At the r²SCAN level, the erbium iron germanide ErFe4Ge2 [Pnnm] shows an electrons per atom (filled shells, Ge 4p) of 3.3 and a band centre from the Fermi level (filled shells, Ge 4p) of -3.53 eV. According to r2SCAN + spin-orbit coupling, the cesium potassium gold phosphide CsKAu4P2 [I-4m2] has a valence spin splitting of 0.00 meV, a conduction spin splitting of 0.00 meV and a conduction spin splitting coefficient α of 0.29 eV Å. At the r2SCAN+rVV10 level, the rubidium silver tin chloride RbAgSnCl6 [P-31c] shows an electrons per atom (filled shells, Rb 4p) of 6.0, a band centre from the valence band top (filled shells, Rb 4p) of -9.54 eV, an electrons per atom (filled shells, Ag 4d) of 9.9, a band centre from the valence band top (filled shells, Ag 4d) of -1.39 eV, an electrons per atom (filled shells, Sn 5s) of 1.1 and a band centre from the valence band top (filled shells, Sn 5s) of -8.79 eV. At the r2SCAN+U level, Cu2NiAsO6 [C2/c] shows a mean Bader charge (Cu) of 1.26 e, a mean Bader charge (Ni) of 1.45 e, a mean Bader charge (As) of 2.79 e and a mean Bader charge (O) of -1.13 e. According to r²SCAN, LaCm4N5 [I4] has a states at the Fermi level per eV per atom of its element (La 5d) of 0.014, a states at the Fermi level per eV per atom of its element (La 4f) of 0.010, a states at the Fermi level per eV per atom of its element (Cm 6d) of 0.011, a states at the Fermi level per eV per atom of its element (Cm 5f) of 0.017 and a states at the Fermi level per eV per atom of its element (N 2p) of 0.034. According to r²SCAN, Pd3Ge [Immm] has a states at the Fermi level per eV per atom of its element (Pd 4d) of 0.33, a states at the Fermi level per eV per atom of its element (Ge 4s) of 0.11 and a states at the Fermi level per eV per atom of its element (Ge 4p) of 0.38. At the r²SCAN level, the calcium nickel phosphide CaNi2P2 [P4/nmm] shows a states at the Fermi level of 0.59 per eV per atom. According to r²SCAN, intermetallic VPd2Cu2 [C2/m] has an elastic constant (C44) of 99.3 GPa, an elastic constant (C55) of 55.3 GPa, an elastic constant (C66) of 99.0 GPa, an elastic constant (C15) of 21.1 GPa, an elastic constant (C25) of 8.8 GPa and an elastic constant (C35) of -23.4 GPa. At the r²SCAN level, intermetallic Pd2ZnBi [P4/mmm] shows a states at the Fermi level per eV per atom of its element (Pd 4d) of 0.22, a states at the Fermi level per eV per atom of its element (Zn 3d) of 0.009, a states at the Fermi level per eV per atom of its element (Bi 6s) of 0.046 and a states at the Fermi level per eV per atom of its element (Bi 6p) of 0.49. According to r2SCAN+rVV10, ZnInBrCl2 [P2_1/m] has an electron effective mass of 1.00 m_e. According to r2SCAN+U, Tl2NiTiO6 [C2/m] has a nearest neighbours (Ti–O) of 1.96 Å, a nearest neighbours (Ni–O) of 2.03 Å and a nearest neighbours (Tl–O) of 2.10 Å. According to r2SCAN shifted to the HSE06 gap, the strontium terbium copper selenide SrTbCuSe3 [Cmcm] has a refractive index at long wavelengths of 2.56, an electronic permittivity of 6.57, a refractive index at 589 nm of 2.78, a birefringence at long wavelengths of 0.080, a birefringence at 589 nm of 0.102 and an onset of direct absorption at 1 per μm of 2.55 eV. At the r²SCAN level, the cerium americium nitride CeAm2N3 [Immm] shows a mean Bader charge (Ce) of 1.86 e, a mean Bader charge (Am) of 1.59 e and a mean Bader charge (N) of -1.68 e. According to r2SCAN+rVV10 shifted to the HSE06 gap, copper hydroxyfluoride [P2_1/c] has a refractive index at long wavelengths of 1.68, an electronic permittivity of 2.81, a refractive index at 589 nm of 1.70, a birefringence at long wavelengths of 0.083, a birefringence at 589 nm of 0.096 and a Abbe number of 32. At the r2SCAN+rVV10 level, Ba4SbPCl2 [P2/m] shows an electron mass (at 4° from the normal to the bc plane) of 0.45 m_e, an electron mass (along b) of 0.47 m_e and an electron mass (at 4° from c) of 0.51 m_e. At the r²SCAN level, the 119Sn Mössbauer spectrum of Mg3InSn2 [C2/c] shows an isomer shift against CaSnO3 or SnO2 (Sn) of 2.35 mm/s, a quadrupole splitting (Sn) of -1.25 mm/s, a field gradient Vzz (Sn) of 14.9 ×10²¹ V/m² and a field gradient's asymmetry (Sn) of 0.20. According to r2SCAN+rVV10, the cobalt tantalum telluride CoTaTe2 [P3m1] has a shear modulus of 25.7 GPa, a Young's modulus of 66.1 GPa, a Poisson ratio of 0.28, a density of 8.69 g/cm³, a hydrostatic bulk modulus of 38.4 GPa and a universal anisotropy index of 4.6. At the r²SCAN level, the lanthanum iron aluminum boride LaFe2Al2B [P4/mmm] shows a reflectance (450 nm) of 44 %, a reflectance (550 nm) of 46 %, a reflectance (633 nm) of 45 % and a reflectance (650 nm) of 45 %. At the r²SCAN level, Ta3SbS8 [P6_3mc] shows a states at the Fermi level of 0.31 per eV per atom. At the r²SCAN level, intermetallic Sc6Au5Ga [Cmmm] (remark: metallic, and in good metals electrons carry most of the heat) shows a bulk over shear modulus of 2.89, a longitudinal sound speed of 4.11 km/s, a transverse sound speed of 2.00 km/s, a mean sound speed of 2.25 km/s, a Debye temperature of 249 K and a minimum lattice thermal conductivity of 0.63 W/(m K). At the r2SCAN+rVV10 shifted to the HSE06 gap level, the thallium silver strontium chloride TlAg2SrCl8 [P2/m] shows a refractive index at 589 nm (along b) of 1.68, a refractive index at 589 nm (at 31° from c) of 2.21 and a refractive index at 589 nm (at 35° from a) of 2.74. At the HSE level, (NH4)2C6O8N6 [C2/m] shows a computed least direct gap of 1.97 eV and a computed band gap with spin-orbit coupling of 1.64 eV. According to r2SCAN+U+rVV10, the barium vanadium chloride BaV2Cl6 [P-31m] has a magnetic moment of 0.67 μB/atom. According to r²SCAN, intermetallic Ba8RhAu2In [P2/m] has a mean Bader basin volume (Ba) of 44.5 Å³, a mean Bader basin volume (Rh) of 47.0 Å³, a mean Bader basin volume (Au) of 55.8 Å³ and a mean Bader basin volume (In) of 79.0 Å³. At the r²SCAN level, intermetallic TiVCrMn [P4mm] shows a log moment slope with log volume of 2.47 and a hydrostatic bulk modulus of 83.1 GPa. At the r²SCAN level, the titanium molybdenum nitride TiMoN [P4/nmm] shows an interband ε2 (3 eV) of 14 and an interband ε2 (5 eV) of 13. At the r2SCAN shifted to the HSE06 gap level, Li2TaSbO6 [R3] shows a refractive index at long wavelengths of 1.99, an electronic permittivity of 3.94, a refractive index at 589 nm of 2.03, a birefringence at long wavelengths of 0.012, a birefringence at 589 nm of 0.015 and a Abbe number of 35. At the r²SCAN level, gamma-Mg17Al12 shows a bulk modulus of 54 GPa. At the r2SCAN+rVV10 shifted to the HSE06 gap level, the barium copper bromide BaCuBr3 [P2_1/c] shows a refractive index at long wavelengths of 1.91, an electronic permittivity of 3.65, a refractive index at 589 nm of 1.95, a birefringence at long wavelengths of 0.036, a birefringence at 589 nm of 0.040 and a Abbe number of 30. At the r²SCAN level, intermetallic CrZn2Ga [P4/mmm] shows a field gradient Vzz (Cr) of -0.77 ×10²¹ V/m², a field gradient's asymmetry (Cr) of 0.79, a quadrupole coupling size (Cr) of 2.80 MHz, a highest NQR line (Cr) of 1.54 MHz, a field gradient Vzz (Zn) of 2.31 ×10²¹ V/m² and a field gradient's asymmetry (Zn) of 0.37. According to r2SCAN+U, the francium copper vanadium fluoride FrCuVF6 [Imma] has an other spins edge below the valence band top of 0.77 eV and an other spins edge above the conduction band bottom of 0.12 eV. According to r²SCAN, the lanthanum cobalt germanide La3Co2Ge7 [Cmmm] has a formation energy of -0.60 eV/atom.